{"formula": "a-SiO2 with a surface OH coverage of 4.1 per nm²", "case": "reaction ethanedithiol → C2H5S2* + H* (by S-H scission, opening one of the surface's Si-O bonds; ethanedithiol = 1,2-ethanedithiol), 1.45 nm² cell, gas at 10 Pa", "xc": "transition-state theory on rev-vdW-DF2//r2SCAN+rVV10", "remark": "this method missed its lab check on sticking probabilities; one patch of a glass that a learned potential made; the slab has a lower form", "activation energy of the reaction from the adsorbed state, from the local Arrhenius slope at 250 °C [eV]": 1.40, "log10 of the forward rate constant from the adsorbed state (s⁻¹) at 250 °C": -1.9, "log10 k_r (reverse reaction, k_r in s⁻¹) at 250 °C": 5.0, "log10 of the forward turnover frequency in s⁻¹ at 250 °C, neglecting the reverse reaction": -6.5}
{"formula": "amorphous Si3N4 surface with 4.3 NH2 nm⁻² and 4.3 NH nm⁻²", "case": "reaction [C5H7O2]* + Mo(PhEt)2 → [C5H7O2]Mo(PhEt)* + PhEt (Mo(PhEt)2 = bis(ethylbenzene)molybdenum) at a full inhibitor layer of acetylacetone (enol) (bound by Hacac + NH2* → C5H7O2* + NH3; 3.4 per nm²), less one molecule per cell,, 1.16 nm² cell, gas at 10 Pa", "xc": "transition-state theory on rev-vdW-DF2//r2SCAN+rVV10", "remark": "not checked against measurements; crowded by its periodic images; from a constrained structure, not a true saddle; its edge-sharing tetrahedra may be unusually reactive; one patch of a glass that a learned potential made; the slab has a lower form; the top may be a constrained point on the way into the layer; with estimated vibrations", "activation energy of the reaction from the adsorbed state, from the local Arrhenius slope at 250 °C [eV]": 1.39, "log10 of the forward rate constant from the adsorbed state (s⁻¹) at 250 °C": -1.8}
{"formula": "clean Ru(0001)", "case": "reaction Ti(NMe2)4 → C8H23N4Ti* + H* (by C-H scission; Ti(NMe2)4 = tetrakis(dimethylamido)titanium) at a full inhibitor layer of acetic acid (bound by AcOH → C2H3O2* + ½ H2; 7.6 per nm²), 1.57 nm² cell, gas at 10 Pa", "xc": "transition-state theory on r2SCAN+rVV10", "remark": "not checked against measurements; from a constrained structure, not a true saddle; the inhibitors move aside, over an unknown barrier; with estimated vibrations", "activation energy of the reaction from the adsorbed state, from the local Arrhenius slope at 250 °C [eV]": 3.70, "log10 of the first-order pre-exponential factor for reaction of the adsorbed species in s⁻¹ at 250 °C": 8.1, "log10 of the forward rate constant from the adsorbed state (s⁻¹) at 250 °C": -27.6, "log10 γ (γ = reaction probability per collision) at 250 °C": -42.2}
{"formula": "clean Mo(110)", "case": "reaction HfCl4 → HfCl4* (between the inhibitors) at a full inhibitor layer of trimethoxy(propyl)silane (bound by Si(nPr)(OMe)3 → SiC5H13O2* + CH2O* + ½ H2; 2.0 per nm²), less one molecule per cell,, 1.54 nm² cell, gas at 10 Pa", "xc": "transition-state theory on rev-vdW-DF2//r2SCAN+rVV10", "remark": "not checked against measurements; from a constrained structure, not a true saddle; the top may be a constrained point on the way into the layer; with estimated vibrations", "activation energy of the reaction from the adsorbed state, from the local Arrhenius slope at 250 °C [eV]": 1.86, "log10 of the forward rate constant from the adsorbed state (s⁻¹) at 250 °C": -4.4, "log10 k_r (reverse reaction, k_r in s⁻¹) at 250 °C": -7.8, "log10 γ (γ = reaction probability per collision) at 250 °C": -0.1}
{"formula": "a-Al2O3 with a surface OH coverage of 7.2 per nm²", "case": "reaction Ru(tmm)(CO)3 → Ru(tmm)(CO)2* + CO (Ru(tmm)(CO)3 = tricarbonyl(trimethylenemethane)ruthenium) at a full inhibitor layer of (dimethylamino)trimethylsilane (bound by SiMe3(NMe2) + H* → SiC3H9* + C2H7N; 2.7 per nm²), less one molecule per cell,, 1.11 nm² cell, gas at 10 Pa", "xc": "transition-state theory on optB88-vdW//r2SCAN+rVV10", "remark": "not checked against measurements; one patch of a glass that a learned potential made; the slab has a lower form; with estimated vibrations", "activation energy of the reaction from the adsorbed state, from the local Arrhenius slope at 250 °C [eV]": 1.68, "log10 of the forward rate constant from the adsorbed state (s⁻¹) at 250 °C": -3.1, "log10 k_r (reverse reaction, k_r in s⁻¹) at 250 °C": 12.1, "log10 γ (γ = reaction probability per collision) at 250 °C": -12.6}
{"formula": "clean Cu(111)", "case": "reaction HfI4 → HfI3* + I* at a full inhibitor layer of pyridine (bound by pyridine → C5H4N* + ½ H2; 4.7 per nm²), 1.48 nm² cell, gas at 10 Pa", "xc": "transition-state theory on rev-vdW-DF2//r2SCAN+rVV10", "remark": "not checked against measurements; the inhibitors move aside, over an unknown barrier; with estimated vibrations", "activation energy of the reaction from the adsorbed state, from the local Arrhenius slope at 250 °C [eV]": 1.16, "log10 of the forward rate constant from the adsorbed state (s⁻¹) at 250 °C": 1.6, "log10 k_r (reverse reaction, k_r in s⁻¹) at 250 °C": 10.7, "log10 of the forward turnover frequency in s⁻¹ at 250 °C, neglecting the reverse reaction": -7.9}
{"formula": "a-HfO2 with a surface OH coverage of 6.7 per nm²", "case": "reaction O-H* + MoCl5 → O-MoCl4* + HCl at a full inhibitor layer of butylphosphonic acid (bound by BuPO3H2 + OH* → PC4H10O3* + H2O; 3.3 per nm²), 1.19 nm² cell, gas at 10 Pa", "xc": "transition-state theory on HSE06-D3(BJ)//r2SCAN+rVV10", "remark": "not checked against measurements; a higher saddle may lie on the way; an unconfirmed saddle; one patch of a glass that a learned potential made; with estimated vibrations", "activation energy of the reaction from the adsorbed state, from the local Arrhenius slope at 400 °C [eV]": 0.61, "log10 of the forward rate constant from the adsorbed state (s⁻¹) at 400 °C": 7.3, "log10 k_r (reverse reaction, k_r in s⁻¹) at 400 °C": 9.3, "log10 γ (γ = reaction probability per collision) at 400 °C": -5.1}
{"formula": "bare W(110)", "case": "reaction Si2Cl6 → Si(SiCl3)Cl2* + Cl* at a full inhibitor layer of aniline (bound by aniline → C6H6N* + ½ H2; 2.0 per nm²), 1.48 nm² cell, gas at 10 Pa", "xc": "transition-state theory on optB88-vdW//r2SCAN+rVV10", "remark": "not checked against measurements; from a constrained structure, not a true saddle; other bonds change too; with estimated vibrations", "activation energy of the reaction from the adsorbed state, from the local Arrhenius slope at 400 °C [eV]": 0.18, "log10 of the forward rate constant from the adsorbed state (s⁻¹) at 400 °C": 11.8, "log10 k_r (reverse reaction, k_r in s⁻¹) at 400 °C": 12.7, "log10 of the forward turnover frequency in s⁻¹ at 400 °C, neglecting the reverse reaction": 4.1}
{"formula": "TiN(111), with a full layer of O in the places of the next N, and H on one O in three, carrying the product of O-H* + RuO4 → O* and (RuO4·H)*", "case": "reaction RuO3(OH)* + H2 → RuHO2(OH)2*, 0.93 nm² cell, gas at 10 Pa", "xc": "transition-state theory on r2SCAN+rVV10", "remark": "not checked against measurements; a structure isn't fully relaxed; includes a rearrangement of the surface; the adsorbed molecule has a nearly broken bond; the reference surface relaxed to a lower form", "activation energy of the reaction from the adsorbed state, from the local Arrhenius slope at 250 °C [eV]": 1.07, "log10 of the first-order pre-exponential factor for reaction of the adsorbed species in s⁻¹ at 250 °C": 13.3, "log10 of the forward rate constant from the adsorbed state (s⁻¹) at 250 °C": 3.0, "log10 of the forward turnover frequency in s⁻¹ at 250 °C, neglecting the reverse reaction": 2.0}